DFT results

GaB4P5 in Cm, +1.2% shear strain between [001] and [010] by GFN1-xTB (tight binding) -> directionally averaged hole effective mass (harmonic mean) 0.247 mₑ, strain energy 0.497 meV/atom, shearing stress (τ) 0.958 GPa
CdBr2, 2D slab, at the lattice parameters of HgBr2 by PBEsol (remark: doubtful) -> directionally averaged hole effective mass (harmonic mean) 1.416 mₑ
monoclinic PbGeSi2O8 in No. 12 by PBEsol -> directionally averaged hole effective mass (harmonic mean) 1.376 mₑ, VRH shear modulus G 122.8 GPa, Hill-averaged Young's modulus 312.9 GPa, Poisson's ratio (Voigt–Reuss–Hill average) 0.274, longitudinal sound speed in the polycrystalline material 7.696 km s⁻¹
tetragonal LaLuAl2O6 in No. 121, +1% biaxial strain parallel to (001) by r2SCAN -> directionally averaged hole effective mass (harmonic mean) 1.214 mₑ, strain energy 2.177 meV/atom, average in-plane normal stress (+ tensile, − compressive) 3.287 GPa
monoclinic Mg3CdO4 in No. 8 by PBEsol -> directionally averaged hole effective mass (harmonic mean) 2.253 mₑ
Ga6PN5 in P31m by r2SCAN -> directionally averaged hole effective mass (harmonic mean) 0.435 mₑ
rhombohedral ScAlO3 in No. 161, uniaxial [1-100] strain of +2%, laterally clamped by PBEsol -> directionally averaged hole effective mass (harmonic mean) 1.032 mₑ, strain energy 4.487 meV/atom, uniaxial stress (tension positive) 7.289 GPa
cerussite (PbCO3) in Pnma, +2% biaxial strain in the (001) plane, other dimensions held by PBE (remark: doubtful) -> directionally averaged hole effective mass (harmonic mean) 3.224 mₑ
α-GeSe in No. 62, uniaxial [001] strain of +1.5%, laterally clamped by rev-vdW-DF2 -> directionally averaged hole effective mass (harmonic mean) 0.377 mₑ
PtZrTiS6, 2D slab, at the lattice parameters of HfZrTiS6 by r2SCAN -> directionally averaged hole effective mass (harmonic mean) 0.501 mₑ
rhombohedral Zn5SeTe4 in No. 160 by LDA -> directionally averaged hole effective mass (harmonic mean) 0.200 mₑ
PbCd4Se5 in Imm2, +1.5% biaxial strain in the (010) plane, other dimensions held by PBE -> directionally averaged hole effective mass (harmonic mean) 2.111 mₑ, average in-plane normal stress (+ tensile, − compressive) 1.222 GPa
ZnTlGaO4 in R3m by r2SCAN (remark: doubtful) -> directionally averaged hole effective mass (harmonic mean) 0.949 mₑ
tetragonal NaSbHf2O6 in No. 121 by PBEsol -> directionally averaged hole effective mass (harmonic mean) 1.666 mₑ
orthorhombic Sr2HfTiO6 in No. 25, +3% biaxial strain in (001), no Poisson relaxation by PBEsol (remark: doubtful) -> directionally averaged hole effective mass (harmonic mean) 1.514 mₑ
monoclinic ZrHf2SiO8 in No. 6 by r2SCAN -> directionally averaged hole effective mass (harmonic mean) 2.036 mₑ
tetragonal AlZr2NbO8 in No. 82, uniaxial [001] strain of -3%, laterally clamped by PBEsol (remark: doubtful) -> directionally averaged hole effective mass (harmonic mean) 1.532 mₑ
alpha-cristobalite SiO2 by PBE -> directionally averaged hole effective mass (harmonic mean) 1.764 mₑ
Cu4Br3Cl in Pm-3m by r2SCAN -> directionally averaged hole effective mass (harmonic mean) 0.675 mₑ
trigonal InGa3Se3S in No. 156, +1.2% biaxial strain parallel to (0001) by LDA -> directionally averaged hole effective mass (harmonic mean) 0.117 mₑ
trigonal Mo4SSe7 in No. 156, -0.8% biaxial strain parallel to (0001) by optB88-vdW -> directionally averaged hole effective mass (harmonic mean) 1.183 mₑ
monoclinic SrGa2As2 in No. 14, -3% biaxial strain parallel to (001) by PBEsol+D3(BJ) (remark: doubtful: the k-points may have missed a band edge, or a crossing of bands) -> directionally averaged hole effective mass (harmonic mean) 0.712 mₑ
orthorhombic Hf3ZrO8 in No. 25, +3% biaxial strain in (010), no Poisson relaxation by PBEsol (remark: doubtful) -> directionally averaged hole effective mass (harmonic mean) 1.299 mₑ, strain energy 23.00 meV/atom
tetragonal Pb2TiSnO6 in No. 123, at the lattice parameters of Ca2TiSnO6 by PBEsol -> directionally averaged hole effective mass (harmonic mean) 0.442 mₑ
BaPbZr2O6 in Pmm2 by MS2 (remark: doubtful) -> directionally averaged hole effective mass (harmonic mean) 1.671 mₑ
rhombohedral PbCdSSe in No. 160 by vdW-DF-C09 -> directionally averaged hole effective mass (harmonic mean) 0.519 mₑ, VRH shear modulus G 24.44 GPa, Hill-averaged Young's modulus 65.10 GPa, C11 86.87 GPa, C12 51.59 GPa
tetragonal MgPb3O4 in No. 107, +2.25% biaxial strain parallel to (001) by rev-vdW-DF2 (remark: doubtful) -> directionally averaged hole effective mass (harmonic mean) 2.397 mₑ
monoclinic NaAgCuF4 in No. 7, sheared by +6.75% between the [010] and [001] axes by LDA (remark: doubtful) -> directionally averaged hole effective mass (harmonic mean) 5.334 mₑ, highest spin magnetic moment among all atomic sites 0.659 μ_B, strain energy 3.341 meV/atom
TaNbO5 in Pmn21 by PBEsol -> directionally averaged hole effective mass (harmonic mean) 2.234 mₑ
tetragonal Ga2AlAs3 in No. 119 by PBEsol -> directionally averaged hole effective mass (harmonic mean) 0.126 mₑ, VRH shear modulus G 41.86 GPa, Hill-averaged Young's modulus 104.8 GPa, Poisson's ratio (Voigt–Reuss–Hill average) 0.252, empirically predicted hardness HV 6.321 GPa
Ga3PAs2 in Cc, +0.75% biaxial strain in the (010) plane by LDA -> directionally averaged hole effective mass (harmonic mean) 0.117 mₑ, strain energy 1.246 meV/atom, average in-plane normal stress (+ tensile, − compressive) 1.263 GPa
BaPbOS in R3m, -1% uniaxial strain along [0001] by RPBE (remark: doubtful) -> directionally averaged hole effective mass (harmonic mean) 0.948 mₑ